Computed values

At the LAK level, MoAg in Cmmm (+2% axial strain along [001] at fixed cross-section) shows a density of states within about 0.2 eV of the Fermi level of 0.737 states/eV per atom, an energy relative to the unstrained cell of 4.540 meV/atom and a uniaxial stress, positive in tension of 3.890 GPa.

According to GGA-PBEsol, LiTi2Se4 in Fd-3m has a formation energy of -1.15 eV per atom.

At the GGA-PBEsol level, AlBNP in P3m1 (remark: doubtful) shows a mean electronic relative permittivity of 7.493 and a long-wavelength refractive index (mean over directions) of 2.737.

At the GGA-PBEsol level, ordered W0.75Mo0.25O3 in P4 (remark: doubtful) shows a hole mass (harmonic mean over directions) of 1.792 m_e.

According to PW91, Ga2AlAs3 in P3m1 (-1.2% (0001) biaxial strain) has an electron effective mass of 0.07 electron masses.

At the DFT-LDA level, WAl5 in P6322 (+1.6% [0001] uniaxial strain) shows a density of states within about 0.4 eV of the Fermi level of 0.183 states/eV per atom, an energy relative to the unstrained cell of 3.215 meV/atom and a uniaxial stress, positive in tension of 4.221 GPa.

At the rSCAN level, dibarium silicide in Fm-3m (+0.75% (001) biaxial strain) shows an energy relative to the unstrained cell of 0.825 meV/atom and a mean in-plane stress, positive in tension of 0.411 GPa.

According to DFT-LDA, B20 manganese silicide in P213 (biaxially strained by -2.25% in the (001) plane, cell otherwise fixed) has a computed band gap of 0.00 eV. As measured, unstrained MnSi (P213) has a band gap of 0 eV (a metal, no gap).

At the DFT-LDA level, ordered Sn0.5Ge0.5 in P63mc shows a volume of 27.2 Å³ per atom.

At the WC level, ScBiFe2O6 in C2/m shows a magnetic moment of 0.37 μB per atom.

At the PET-OMAD-S+D3(BJ) (machine-learned potential) level, ordered MoS0.5Se1.5 in P-3m1 (P-3m1 configuration, 20% heteroatomic pairs) shows an energy relative to the P3m1 order of -0.025 meV/atom.

At the MACE-MPA-0 (machine-learned potential) level, ordered CdSe0.25Te0.75 in P3m1 (remark: without LO-TO splitting) shows a highest zone-center phonon of 170 cm⁻¹.

At the SevenNet-0 (machine-learned potential) level, Li2PbGeS4 in I-4 (-3% (001) biaxial strain) shows a volume of 24.0 Å³ per atom.

At the GFN1-xTB (tight binding) level, alpha-Si3N4 in P31c (-1.5% uniaxial strain along [11-20]) shows an energy relative to the unstrained cell of 1.947 meV/atom and a uniaxial stress, positive in tension of -3.629 GPa.

According to HSE06@PBE, a sheet of PbO (+1% biaxial strain in its plane) has a computed band gap of 3.59 eV.

According to GGA-PBE, Cr2SiO4 in Fddd (-1.5% uniaxial strain along [001]) has a magnetic moment of 0.00 μB per atom.